First-principles data

compound	theory	remark	computed optical band gap (Tauc) [eV]	refractive index (633 nm)
HfO₂–ZrO₂–La₂O₃ glass (85.4 mol% HfO₂, 10.4 mol% ZrO₂, 4.2 mol% La₂O₃)	r2SCAN with HSE06's shift	a learned potential made the glass	5.41	2.099
amorphous Ta77Al23 oxide	r2SCAN with HSE06's shift	a learned potential made the glass	4.80	2.009